Computed values

Within GGA-PBEsol, NpS (neptunium monosulfide) in Pm-3m is found to have an elastic modulus C12 of 71.03 GPa, an elastic modulus C44 of 51.72 GPa, an isotropic Poisson ratio (VRH) of 0.288, a polycrystalline longitudinal elastic wave velocity vl of 3.864 km s⁻¹, a vt (polycrystal) of 2.108 km s⁻¹ and an elastic Debye temperature θD of 264.9 K. Within HSE06 hybrid DFT, ordered Cs0.5Rb0.5CuS0.5Se0.5 in Amm2 is found to have a V/N of 35 Å³ per atom. In3GaAs3Bi in P4/mmm was studied in GGA-PBEsol, where its ΔHf equals 0.1 eV per atom. Within PET-OMAD-S+D3(BJ) (machine-learned potential), Sc2S2Se in R3m is found to have a VRH shear modulus G of 30.88 GPa, an E_VRH of 76.19 GPa, an elastic modulus C11 of 119.2 GPa, an elastic modulus C12 of 26.32 GPa, an elastic modulus C13 of 19.90 GPa and an elastic modulus C33 of 72.13 GPa. ordered Sc0.5Al1.5BN3 in P3m1 (at 10 GPa) was studied in r2SCAN meta-GGA, where its average electron effective mass equals 0.97 m0. Within PET-MAD-S 1.6 (machine-learned potential), SnCd6Se5Te2 in R3m (remark: without LO-TO splitting) is found to have a top zone-centre optical mode of 182 cm⁻¹. Within r2SCAN meta-GGA, Ga2GeN in P63/mmc (at 9 GPa) is found to have a DOS within ~0.2 eV of EF of 0.286 states/eV per atom. Rb2CuAuCl2Br4 in I4/mmm (at 1.5 GPa) was studied in r2SCAN meta-GGA, where its calculated lowest direct band-gap energy E_dir equals 0.341 eV. Sn2Pb13Si in P3m1 was studied in HSE06 hybrid DFT (remark: doubtful: it includes the strain energy of another functional's geometry), where its ΔHf equals 0.3 eV per atom. Within GGA-PBEsol, MgSnH6 in P312 is found to have a V/N of 10 Å³ per atom. Within SOGGA, ZnTi2O4 in Fd-3m (-1% biaxial strain in the (111) plane) is found to have a DOS within ~0.4 eV of EF of 0.550 states/eV per atom. Pb3P2Se6 in P-3 (+2% uniaxial strain along [1-100], other dimensions held) was studied in HSE06 hybrid DFT, where its calculated E_gap equals 1.3 eV.